Calculated properties

a collision-limit estimate on CCSD(T)//PBE0-D3(BJ) predicts that the gas-phase reaction ZrCl3(dmae) → ZrCl3 + dmae (dmae: 2-dimethylaminoethoxo) (remark: not checked against measurements) has a log10 of an upper bound on the high-pressure rate constant in s⁻¹ at 200 °C of -41.5, a log10 of an upper bound on the high-pressure rate constant in s⁻¹ at 300 °C of -30.7 and a log10 of an upper bound on the high-pressure rate constant in s⁻¹ at 400 °C of -23.1.
a collision-limit estimate on ωB97M-V//PBE0-D3(BJ) predicts that the gas-phase reaction AuCl(PF3) → AuCl + PF3 (remark: not checked against measurements) has a log10 of an upper bound on the high-pressure rate constant in s⁻¹ at 200 °C of -4.8, a log10 of an upper bound on the high-pressure rate constant in s⁻¹ at 300 °C of -0.8 and a log10 of an upper bound on the high-pressure rate constant in s⁻¹ at 400 °C of 2.0.
a collision-limit estimate on r2SCAN-D4//PBE0-D3(BJ) predicts that the gas-phase reaction Cu(acac)(PMe3) → Cu(acac) + PMe3 (acac: acetylacetonato) (remark: not checked against measurements) has a log10 of an upper bound on the high-pressure rate constant in s⁻¹ at 200 °C of -4.5, a log10 of an upper bound on the high-pressure rate constant in s⁻¹ at 300 °C of -0.6 and a log10 of an upper bound on the high-pressure rate constant in s⁻¹ at 400 °C of 2.1.
a collision-limit estimate on r2SCAN-D4//PBE0-D3(BJ) predicts that the gas-phase reaction AlMe2(NH2) → AlMe2 + NH2 (remark: not checked against measurements) has a log10 of an upper bound on the high-pressure rate constant in s⁻¹ at 200 °C of -29.5, a log10 of an upper bound on the high-pressure rate constant in s⁻¹ at 300 °C of -21.2 and a log10 of an upper bound on the high-pressure rate constant in s⁻¹ at 400 °C of -15.3.